Calculated properties

At the GGA-PBEsol level, NbTa<sub>3</sub>O<sub>10</sub> [Amm2, #38] (at 3 GPa) (remark: without LO-TO splitting) shows a highest optical phonon frequency at Γ of 1025 cm-1.